Calculated properties

With rev-vdW-DF2, we obtain for loss of the CH3NC(CH3)NCH2 ligand from Ru(CH3NC(CH3)NCH2)* to the Ru(0001) surface, leaving Ru* (remark: this method puts whole depositions too far uphill) a reaction energy (each species adsorbed separately) of -0.22 eV.
With r2SCAN+rVV10, we obtain for the reaction [C5H14NSi]* + Mo(NMe2)4 → NMe2* + [C5H14NSi]Mo(NMe2)3* (Mo(NMe2)4 = tetrakis(dimethylamido)molybdenum) at a full inhibitor layer of (dimethylamino)trimethylsilane (bound by SiMe3(NMe2) → SiC5H14N* + ½ H2; 2.0 per nm²) on bare Mo(110) surface (A = 1.54 nm² per cell) (remark: not checked against measurements) a reaction energy (from the separated reactants to the adsorbed products) of 0.33 eV.